{"formula": "Al(dmap) adsorbed on Al-terminated θ-CuAl2(001) precovered with 10.9 O per nm²", "case": "1.46 nm² cell, dmap: 1-dimethylamino-2-propoxide", "xc": "RPBE//rev-vdW-DF2", "remark": "the same calculation in rev-vdW-DF2 missed its lab check on clean surfaces; the surface itself rearranges; the layer rearranges into a lower form than its reference; the layer has a lower arrangement that the search missed; may include a further rebuilding of the surface", "formation energy w.r.t. Al(s) + CH4(g) + H2O(g) + NH3(g) + H2(g) [eV]": 3.22, "change in adsorption energy relative to the clean surface (positive = weaker binding) [eV]": -1.33}
{"formula": "CNC(CH3)NC on O/Rh(111) at an O precoverage of 9.9 atoms/nm²", "case": "cell cross-section 1.01 nm^2", "xc": "optB88-vdW//rev-vdW-DF2", "remark": "the same calculation in rev-vdW-DF2 missed its lab check on clean surfaces; the layer rearranges into a higher form than its reference, and a lower one may exist; the search may have missed a lower arrangement of the layer", "E_form (ref. CH4(g), NH3(g), H2(g)) [eV]": 6.43, "change in adsorption energy relative to the clean surface (positive = weaker binding) [eV]": 1.80}
{"formula": "interstitial F in amorphous In-Ga-Zn oxide (In:Ga:Zn = 1:3:6)", "case": "at a site where it rests at charge -1 as a fluoride ion, with F bonded to Zn at 2.06 Å, Ga at 2.17 Å, Zn at 2.19 Å, Zn at 2.37 Å, Fermi level at the conduction band minimum, against ½F2", "xc": "HISS", "remark": "a learned potential made the glass; not checked against measurements; one site in one model", "E_form, charge state -1 [eV]": -3.35}
{"formula": "MoHCp2 adsorbed on Si-terminated hexagonal MoSi2(10-11)", "xc": "r²SCAN+rVV10//rev-vdW-DF2", "remark": "the same calculation in rev-vdW-DF2 missed its lab check; the surface itself rearranges", "formation energy E_f with respect to solid molybdenum and gaseous CH4 and H2 [eV]": 10.94}
{"formula": "HCOO* on Pt(111)", "xc": "optB88-vdW//rev-vdW-DF2", "remark": "the same calculation in rev-vdW-DF2 missed its lab check", "E_form (ref. H2O(g), CH4(g), H2(g)) [eV]": 1.59}
{"formula": "Mo(NO)* on Mo(321)", "xc": "RPBE//rev-vdW-DF2", "remark": "the same calculation in rev-vdW-DF2 missed its lab check; a ligand is bound by another atom than usual; some starts fell apart, so it may be short-lived", "formation energy w.r.t. Mo(s) + NH3(g) + H2O(g) + H2(g) [eV]": 1.59}
{"formula": "nitrogen substituting for oxygen in amorphous indium gallium zinc oxide (In:Ga:Zn = 1:2:1)", "case": "O site, originally CN = 3 with r(O–Ga) = 1.85, 1.86 Å and r(O–In) = 2.22 Å, E_C − E_F = 0, w.r.t. ½N2 and ½O2", "xc": "HSE", "remark": "a learned potential made the glass; not checked against measurements, and a related check on crystals missed; a single hole may be bound too weakly; one site in one model", "E_form, charge state 0 [eV]": 4.60}
{"formula": "C2H5 adsorbed on Cu(111)", "xc": "r²SCAN+rVV10//rev-vdW-DF2", "remark": "the same calculation in rev-vdW-DF2 missed its lab check", "formation energy ΔE_f with respect to gaseous CH4 and H2 [eV]": 1.57}
{"formula": "CH3C(CH)CH2 adsorbed on the (110) facet of Al3Ta with Al as the terminating layer", "xc": "rev-vdW-DF2", "remark": "this method missed its lab check", "formation energy ΔE_f with respect to gaseous CH4 and H2 [eV]": 3.76}
{"formula": "chlorine incorporated in place of oxygen in an amorphous Ga-Zn-O network (Ga-to-Zn ratio of 1 to 5)", "case": "fourfold oxygen site, Zn–O bonds of 1.82, 2.05, 2.12 and 2.18 Å before substitution, ε_F at the CBM, ½Cl2 and ½O2 as references", "xc": "HISS", "remark": "a learned potential made the glass; not checked against measurements; one site in one model", "E_form, charge state +1 [eV]": 1.59, "E_form, charge state -1 [eV]": 1.60}
{"formula": "fluorine incorporated in place of oxygen in an amorphous Ga-Zn-O network (Ga-to-Zn ratio of 2 to 1)", "case": "O site originally coordinated by three Ga at 1.84, 1.86 and 1.89 Å, Fermi level at the CBM, relative to ½F2 and ½O2", "xc": "HSE", "remark": "a learned potential made the glass; not checked against measurements; one site in one model; includes a lasting rearrangement of the glass", "E_form, charge state -1 [eV]": 1.44}
{"formula": "cyclo[CH(SiCl)CHCHCHCH] adsorbed on Co/Si-terminated CoSi(100)", "xc": "rev-vdW-DF2", "remark": "this method missed its lab check", "reaction energy of formation from gaseous HCl, SiH4, CH4 and H2 [eV]": 3.01}
{"formula": "NiI on Ni-terminated δ-Ni2Si(100), axes b < a < c", "xc": "r²SCAN+rVV10//rev-vdW-DF2", "remark": "the same calculation in rev-vdW-DF2 missed its lab check", "formation energy E_f with respect to solid nickel and gaseous HI and H2 [eV]": -2.23}
{"formula": "interstitial N2 in a-InGaZnO with In:Ga:Zn = 4:1:1", "case": "site next to a void, relaxing at q = 0 to an N2 molecule with one N–In bond of 2.43 Å and no metal bond on the other N, Fermi level at the CBM, referenced to gas-phase N2", "xc": "DD-PBE0", "remark": "a learned potential made the glass; not checked against measurements; without dispersion; one site in one model", "E_form, charge state 0 [eV]": 1.44}
{"formula": "BN adsorbed on Ru/Si-terminated CsCl-type RuSi(110)", "xc": "r²SCAN+rVV10//rev-vdW-DF2", "remark": "the same calculation in rev-vdW-DF2 missed its lab check; the surface itself rearranges", "E_form (ref. BH3(g), NH3(g), H2(g)) [eV]": -0.19}
{"formula": "CH3C(C)CH adsorbed on Al-terminated γ-TiAl(110)", "xc": "optB88-vdW//rev-vdW-DF2", "remark": "the same calculation in rev-vdW-DF2 missed its lab check", "formation energy ΔE_f with respect to gaseous CH4 and H2 [eV]": 3.62}
{"formula": "SiH2OCH(CH2N(CH3)2)(CH3) adsorbed on Ni/Si-terminated NiSi(111)", "xc": "rev-vdW-DF2", "remark": "this method missed its lab check", "formation energy with respect to gaseous CH4, NH3, H2O, SiH4 and H2 [eV]": 2.16}
{"formula": "SiF2CH3 adsorbed on Si-terminated MnP-type RhSi(011) (axes b < a < c)", "xc": "rev-vdW-DF2", "remark": "this method missed its lab check", "reaction energy of formation from gaseous CH4, SiH4, HF and H2 [eV]": -3.30}
{"formula": "W(CH3) adsorbed on Si-terminated t-WSi2(112)", "xc": "rev-vdW-DF2", "remark": "this method missed its lab check", "formation energy E_f with respect to solid tungsten and gaseous CH4 and H2 [eV]": 0.99}
{"formula": "interstitial O2 molecule in a-InZnO with In:Zn = 1:3", "case": "at a site next to a void, relaxing in charge state 0 to triplet O2 with one O not bonded to any metal and the other bonded to Zn at 2.47 Å, Fermi level at the CBM, relative to O2 gas", "xc": "HSE06 (relaxed in HSE06)", "remark": "a learned potential made the glass; not checked against measurements, and a related check on crystals missed; without dispersion; one site in one model; includes a lasting rearrangement of the glass", "E_form, charge state -2 [eV]": 0.50}
{"formula": "Cl on O's site in amorphous In-Ga oxide (In:Ga = 3:1)", "case": "at an O site originally bonded to Ga at 1.84 Å, Ga at 1.88 Å, In at 2.18 Å, Fermi level at the conduction band minimum, against ½Cl2 and ½O2", "xc": "HSE", "remark": "a learned potential made the glass; not checked against measurements; one site in one model", "E_form, charge state +1 [eV]": 2.25}
{"formula": "Mo(cyclo[CCHCHCHCH]) adsorbed on Si-terminated Mo3Si(110)", "xc": "RPBE//rev-vdW-DF2", "remark": "the same calculation in rev-vdW-DF2 missed its lab check", "formation energy E_f with respect to solid molybdenum and gaseous CH4 and H2 [eV]": 6.22}
{"formula": "BHBr* on W(110)", "xc": "r²SCAN+rVV10//rev-vdW-DF2", "remark": "the same calculation in rev-vdW-DF2 missed its lab check", "E_form (ref. BH3(g), HBr(g), H2(g)) [eV]": -3.55}
{"formula": "nitrogen incorporated in place of oxygen in a low-density amorphous InGaZnO4 network (mass density 5.53 g/cm³)", "case": "O site coordinated by one Ga (1.83 Å), two Zn (1.98, 2.49 Å) and one In (2.16 Å) in the pristine host, Fermi level at CBM, relative to ½N2 and ½O2", "xc": "r²SCAN", "remark": "a learned potential made the glass; not checked against measurements, and a related check on crystals missed; a single hole may be bound too weakly; one site in one model", "E_form, charge state 0 [eV]": 4.44}